Computed values

interstitial C at the asymmetric 33.6° grain boundary (-2 -13 5)/(-3 -3 2) (Σ33) in bcc Mo, site ranked 40 of 76 from the most stable by a learned potential, 0.72 solute atoms per nm² by DFT (PBEsol) (remark: not checked against measurements) → segregation energy from its most stable site in bulk Mo (negative if bound) -1.05 eV